Within r²SCAN, the Al-vacancy pair (Al_Si–Vac_O) in hafnon (hafnium silicate) (charge +1, Cs symmetry) is found to have a mean Al–O distance (defect Al to 3 O neighbours) of 1.709 Å and a net integrated spin magnetization of 0 Bohr magnetons.
A Zn atom (bonded to 4 O at 1.90 to 2.03 Å) (the higher in coupling of 2 such) in indium zinc oxide (amorphous, 1 In per 1 Zn) (defect-free, quenched sample 5) was studied in r²SCAN with semicore states (remark: such values missed their lab check; a learned potential made the glass), where its ⁶⁷Zn quadrupole coupling constant (C_Q) equals 24.7 MHz.
A C atom (bonded to 2 H at 1.08 to 1.10 Å and 2 Si at 1.94 to 1.98 Å; bonded to the added H; 0.7 Å into the amorphous SiO2 from the interface at the Si face (0001) of 4H-SiC) at interstitial H (charge 0; spin moment 1 μB; 1.1 Å into the amorphous SiO2 from the interface at the Si face (0001) of 4H-SiC) in a stack of nitrided SiO₂ on the 4H-SiC{0001} faces was studied in r²SCAN ΔSCF on HSE06 geometries (remark: atoms' shifts narrowly missed their lab check; one small model of the interface; the mean of any spin-split line; includes this model's interface dipole), where its C 1s CLS vs. the mean BE inside defect-free 4H-SiC equals 0.16 eV.
Within transition-state theory on rev-vdW-DF2 on r²SCAN+rVV10 geometries, one HF molecule in glassy As₂Se₃ (remark: not checked against measurements; a learned potential made the glass; may hold only below about 10^3 Pa; uncertain by an order of magnitude or more; a real film may be far more permeable; in some cells a lower path may be missing, or the gas only turns or shifts at the saddle) is found to have a base-10 logarithm of the dilute-gas permeability P in mol/(m s Pa) at 25 °C, median across 5 cells of -19.0.
The Si-vacancy pair (Si_Al–Vac_Al) in w-aluminum nitride (charge -2, C1 symmetry) was studied in RPBE at r²SCAN's lattice, where its smallest bond length r(Si–N) at the defect centre equals 1.686 Å.
the gas-phase ligand exchange via proton transfer Co(CH₂CHCH₂)(CO)₃ + CH₃CH(CH₃)OH → Co(CH₃CH(CH₃)O)(CO)₃ + CH₃CHCH₂ was studied in ωB97X-D3(BJ), where its activation entropy ΔS‡ at 298 K and 1 bar for the singlet pathway from isolated reactants equals -185.2 J/(mol K) and its zero-point vibrational energy contribution to the enthalpy of activation from separated reactants along the singlet path equals -10.7 kJ mol⁻¹.
An I atom (bonded to 2 Zn of the surface) of reacted SiH2I2 (split into FH2ISi (with F from the slab, with no bond to the surface) and I (on Zn)) on wurtzite ZnO(101̄0) fluorinated to 11.9 F/nm² (coverage 0.75 per nm²) was studied in PBEsol ΔSCF on r²SCAN+rVV10 geometries (remark: not checked against measurements; the surface is metastable, as it has a lower form; other products may be lower), where its ΔBE(I 3d5/2) vs. I bonded to Si in SiH₂I₂(g) equals -0.14 eV.
gaseous ZnH(hmds) (name: (bis(trimethylsilyl)amido)hydridozinc) was studied in binary-encounter-Bethe (BEB) theory on Hartree-Fock orbitals with an ωB97M-V threshold (remark: this method missed its lab check), where its maximum total electron-impact ionization cross section equals 28.2 Å².
Within HSE06, a native Se interstitial (Seᵢ) in cubic zinc selenide (net spin 1 μB at charge +1 and 0 μB at charge 0) (remark: such barriers missed their lab check, and real ones can be far lower) is found to have a classical electron capture barrier at charge +1 from the configuration coordinate diagram of 1.71 eV, a non-radiative electron-capture barrier by Marcus theory, starting from charge state +1 of 2.16 eV and a Marcus barrier for valence-band hole capture by the 0 charge state of 0.00 eV.
Within r²SCAN+rVV10, the etch step *Mg + *OH + HF(g) → *Mg-F + H2O(g) (HF turning OH into H2O) on MgO(111) with a hydroxylated surface of 13.1 bridging OH/nm² (0.91 nm² cell) (remark: not checked against measurements) is found to have an initial-state adsorption energy Ead (negative for binding) of -0.90 eV, a ΔE (separated reactants → separated products) of -0.94 eV, a relative energy of the adsorbed product state (separated reactants = 0) of -1.57 eV and a desorption energy of the gas-phase product of 0.63 eV.
A C atom (bonded to 3 H and C; one of 3 alike) of intact adsorbed tBuNH2 on pristine Mo(110) (coverage 0.89 per nm²) was studied in r²SCAN on r²SCAN+rVV10 geometries, where its Bader charge on C in the ground state equals 0.00 e, its net Bader charge of the core-ionized carbon atom, core-hole charge included equals -1.11 e, its number of electrons gained by the adsorbate on core-hole formation from Bader analysis, which overestimates the charge transfer equals 0.39 and its difference between the highest and lowest initial-state C 1s shifts of like atoms equals 0.06 eV.
Ca on Ga's site in α-Ga2O3 [R-3c] (with the pure elements as reservoirs) was studied in HSE06 (remark: not checked against measurements), where its E_form (EF at midgap) equals -0.15 eV, its stable charge state q at midgap EF equals -1 e, its formation energy in the +2 charge state with the Fermi level at the valence band maximum equals 0.01 eV, its formation energy in the +1 charge state with the Fermi level at the valence band maximum equals 0.40 eV and its formation energy in the -1 charge state with the Fermi level at the valence band maximum equals 2.17 eV.